DFT results

compound & space group & system & functional & remark & result & experimental value \\
\hline
Zn$_{2}$Sn$_{3}$O$_{8}$ & No. 186 & - & PBEsol & - & theoretical largest energy gap near the Fermi level 1.426 eV; theoretical E$_{LUMO}$ − E$_{HOMO}$ 1.426 eV & - \\
Hf2ZrMoC4 & C2/m & (010) surface, 8.1 Å film & PBE & - & WF 3.41 eV & - \\
β-diplatinum silicide(10-10) slab & - & 22.5 Å film & PBEsol & - & density of states within about 0.2 eV of the Fermi energy 0.233 states/eV per atom & - \\
dhcp cobalt(0001) slab & - & 6.0 Å film & LDA & - & magnetic moment 1.60 μB/atom & - \\
HfPt$_{2}$S$_{6}$ & No. 12 & two-dimensional crystal, 2 layers & PBE & - & ionization potential 5.92 eV & - \\
hafnium silicon selenide & No. 129 & point defect H$_{i}^{×}$, 24-atom cell, from the pure elements & r2SCAN & doubtful: it includes the strain energy of another functional's geometry & ΔE$_{f}$ 0.90 eV & - \\
B20 nickel monosilicide(001) slab & - & 8.9 Å film & r2SCAN & - & WF 4.80 eV & NiSi (Pnma): work function 4.82 eV \\
Ti$_{3}$C$_{2}$Ge MAX phase & - & point defect Nb$_{Ti}$ (6-fold site), 1 in 24 & LAK & doubtful: it includes the strain energy of another functional's geometry & substitution energy E$_{sub}$ 0.63 eV & - \\